Simulation summary

CCSD(T) with measured sublimation enthalpies and rev-vdW-DF2's formation energy of the solid predicts that the reaction Pt(CH3)2(cod)(g) + SiH3N(CH3)2(g) → PtSi(s) + CH3NCH2(g) + 5 C2H2(g) + 6 H2(g) (cod: 1,5-cyclooctadiene) has a ΔHr at 298 K of 10.36 eV.
ωB97X-D3(BJ) predicts that gaseous RhH(PF3)2 has a permanent dipole moment of 2.06 D.
optB88-vdW on rev-vdW-DF2 geometries gives an ordered monolayer of the phosphonic acid C11H25O3P (R-PO(OH)2 → RPO3H* + H*, R = undecyl, H* on a surface anion) on bare monoclinic ZrO2(-111) (2.25 molecules per nm², 1 per cell) (remark: this kind of calculation missed its lab check; such changes were mostly too negative; protons moved, so the layer isn't quite the equation's product) a ΔΦ (vacuum level shift, no band bending) of -1.07 eV.
transition-state theory on HSE06-D3(BJ)//r2SCAN+rVV10 predicts that C6H6 adsorbed on a-Al2O3 with an OH site density of 7.2 sites/nm² (cell footprint 1.11 nm², gas pressure set to 10 Pa) (remark: not checked against measurements; includes a surface proton's move; one patch of a glass that a learned potential made; the slab has a lower form) has a log10(θ) at adsorption-desorption equilibrium for the intact molecule, 250 °C, reactions ignored of -4.1.
ωB97M-V without VV10//ωB97X-D3(BJ) gives gaseous TeMeBr (name: bromo(methyl)tellurium) (remark: not checked against measurements) an electronic contribution to the mean static polarizability of 11.4 Å3.
PBE0-D3(BJ)/SMD//B3LYP-D4 gives the aqueous oxidation of the Si-Si bond of Si(OH)-Si under the dimer of a nine-atom cage cut from Si(100) and capped with H (a cluster model of silicon) by peracetic acid (stepwise oxidation mechanism, 3 additional explicit waters, etchant concentration 1 mol/L) (remark: this method missed its lab check) a reactant-complex free energy at 25 °C, referenced to the free reactants of 10.6 kJ mol⁻¹, a Gibbs energy change at 25 °C on going from the separated reactants to transition state 1 (Si-O formation accompanied by 2 H transfers) of 72.5 kJ mol⁻¹, a free energy ΔG of the reaction intermediate referenced to infinitely separated reactants (adduct, 25 °C) of 69.3 kJ mol⁻¹, a G(TS2) − G(separated reactants) at 25 °C (TS2: Si–O formation, Si–Si and O–O cleavage) of 71.5 kJ mol⁻¹ and a Gibbs free energy of the product complex relative to the separated reactants at 25 °C of -476.4 kJ mol⁻¹.
r2SCAN+rVV10 predicts that a gain peak (mostly the antisymmetric C-H stretch of CH3 bonded to Si) in the infrared difference spectrum (after less before, reacting groups only, field normal to the surface, 20 cm-1 line width) of the step N-H* + SiMe3(NMe2) → N-SiMe3* + HNMe2 on Si(100)-(2×1), with one NH2 and one H on each dimer, and every NH2 on the same side of the row (1.2 nm² cell) (remark: the product may have lower forms) has a wave number (harmonic) of 3093 1/cm.
DFT (r2SCAN) gives vacancy-assisted germanium migration in TiAl3 (I4/mmm) (substitutional on the Al site, paired with V_Al) a Bader charge on Ge at the saddle point of -1.53 e, a local magnetic moment on Ge in the transition state of 0.0 μ_B, a defect relaxation volume in the saddle-point configuration of -2.6 Å3, a minimum Ge-Al distance at the transition state of 2.68 angstrom and a minimum Ge-Ti distance at the transition state of 2.80 angstrom.
transition-state theory on optB88-vdW//r2SCAN+rVV10 predicts that the reaction AlEt3 → AlEt2* + Et* (AlEt3 = triethylaluminium) at a full inhibitor layer of (dimethylamino)trimethylsilane (bound by SiMe3(NMe2) → SiC5H14N* + ½ H2; 2.0 per nm²) on bare W(110) surface (cell footprint 1.48 nm², gas pressure set to 10 Pa) (remark: not checked against measurements; from a constrained structure, not a true saddle; the top may be a constrained point on the way into the layer; with estimated vibrations) has an Arrhenius activation energy at 250 °C, relative to the adsorbed state of 0.76 eV, a log10 of the first-order rate constant for reaction of the adsorbed species, in s⁻¹, at 250 °C of 4.7, a log10 of the reverse rate constant in s⁻¹ at 250 °C of 2.5 and a log₁₀ of the forward reaction rate per surface site (s⁻¹) at 250 °C, back reaction ignored of -2.2.
PBE0-D3(BJ)//ωB97X-D3(BJ) predicts that the gas-phase ion-pair formation e⁻ + ZrCl3(OMe) → ZrCl3⁻ + OCH3⁺ (rearranged) + e⁻ (remark: not checked against measurements; a ground state's spin is unsure) has a thermodynamic energy threshold E_thr at 0 K of 10.90 eV.
LAK on r2SCAN geometries gives an In atom (bonded to 6 O; 3.85 Å from the defect) at an O vacancy holding one H (charge +1; as H on metal; the missing O was bonded to 2 In and 1 Ga; nearest metals Ga at 1.9 Å, In at 2.0 Å, In at 2.4 Å, Ga at 3.3 Å and Zn at 3.4 Å) in amorphous InGaZnO4 generated with a cooling rate of 3 K/ps (remark: such values missed their lab check, which had only other elements; a learned potential made the glass) an indium-115 quadrupolar coupling C_Q of 165 MHz.
PW6B95-D3(BJ)//ωB97X-D3(BJ) gives the vapor-phase conversion of OsO4 and CO to OsO3 and CO2 via oxygen transfer (remark: the same calculation in ωB97M-V missed its lab check on transition metals' reaction enthalpies) a reaction enthalpy ΔHr (298 K) of -131.6 kJ mol⁻¹.
rev-vdW-DF2 gives CH3C(CH2)NCHCNC adsorbed on Ni-terminated δ-Ni2Si(100) (axes b < a < c) a net adsorbate charge (Bader partitioning of the electron density) of -1.21 e, a ΔWF on adsorption, 1.05 nm² per adsorbate of -0.63 eV and a harmonic ν_max of the adsorbate of 3120 1/cm.
ωB97M-V//PBE0-D3(BJ) gives the gas-phase reaction Sr(C5Me5)2 → Sr(C5Me5) + C5Me5 (remark: not checked against measurements) a bond-breaking enthalpy at 298 K of 333.1 kJ mol⁻¹, a ΔG (298 K, 1 bar) of 276 kJ mol⁻¹, a ΔG (500 K, 1 bar) of 234 kJ mol⁻¹ and a ΔG (700 K, 1 bar) of 193 kJ mol⁻¹.
transition-state theory on RPBE gives a single Ru adatom on Co(0001) with 0.25 ML Pb substituted into the top layer (remark: not checked against measurements; the adatom is metastable, as it's lower once it enters or rearranges the surface; the added element's arrangement is assumed) a hop frequency per pathway in the easiest direction at 25 °C of 0.00075 s⁻¹, a hop frequency per pathway in the easiest direction at 100 °C of 0.98 s⁻¹, a hop frequency per pathway in the easiest direction at 250 °C of 3500 s⁻¹ and a hop frequency per pathway in the easiest direction at 400 °C of 320000 s⁻¹.
transition-state theory on optB88-vdW//r2SCAN+rVV10 predicts that the reaction Mo(cht)(CO)3 → Mo(cht)(CO)2* + CO (Mo(cht)(CO)3 = tricarbonyl(cycloheptatriene)molybdenum) at a full inhibitor layer of acetylacetone (enol) (bound by Hacac + NH2* → C5H7O2* + NH3; 3.4 per nm²), less one molecule per cell, on amorphous Si3N4, surface groups: 4.3 NH2/nm² + 4.3 NH/nm² (cell footprint 1.16 nm², gas pressure set to 10 Pa) (remark: not checked against measurements; from a constrained structure, not a true saddle; its edge-sharing tetrahedra may be unusually reactive; one patch of a glass that a learned potential made; the separated products may be too high; the slab has a lower form; with estimated vibrations) has a log10 of the net turnover frequency in s⁻¹ at 150 °C, neglecting competing reactions of -26.2, a log10 of the net turnover frequency in s⁻¹ at 250 °C, neglecting competing reactions of -21.5 and a log10 of the net turnover frequency in s⁻¹ at 350 °C, neglecting competing reactions of -18.3.